transition-state theory on rev-vdW-DF2//r2SCAN+rVV10 (no better than guessing on published processes) run on bare Ru(0001) versus amorphous Si3N4 with 4.3 NH2 and 4.3 NH per nm², initial uptake of bis(ethylcyclopentadienyl)ruthenium after the inhibitor benzotriazole (100 Pa; a full layer wherever it stays), P_prec = 10 Pa (remark: this method missed its lab check on sticking probabilities; first steps on ideal surfaces, not a film's selectivity; one patch of a glass that a learned potential made; the slab has a lower form; this approach missed its lab check on selectivity; uptake on Ru(0001) may be too high; uptake on Si3N4 may be too low) finished: log10 of the uptake rate on Ru(0001) over that on Si3N4 (150 °C) = 75.1, log10 of the uptake rate on Ru(0001) over that on Si3N4 (250 °C) = 61.6, log10 of the uptake rate on Ru(0001) over that on Si3N4 (350 °C) = 51.9